Simulation summary

According to PBEsol on HSE06 geometries, the V_Si defect in zinc-blende Si₀.₅Ge₀.₅ (an ordered alloy, charge -1, spin 3/2, about Td symmetry, nucleus: Ge with 4 Si at 2.40 to 2.41 Å, 4.07 Å from the atom with the most spin, mean of 12 alike) (remark: the isotropic part lacks core polarization) has a ⁷³Ge isotropic HF parameter a of -2.63 MHz and a ⁷³Ge dipolar hyperfine constant T (A∥ = a_iso + 2T) of -0.57 MHz. At the DD-PBE0 on HSE06 geometries level, the (V_Ge + V_Ge) complex in Ge (germanium) (at the measured lattice, charge -1, spin 1/2, about Cs symmetry, nucleus: Ge with 3 Ge at 2.48 to 2.50 Å, with the most spin, mean of 2 alike) (remark: this charge is never the stable one; may be spin-contaminated; the isotropic part lacks core polarization) shows a ⁷³Ge isotropic HF parameter a of -102 MHz and a ⁷³Ge dipolar hyperfine constant T (A∥ = a_iso + 2T) of -5.29 MHz.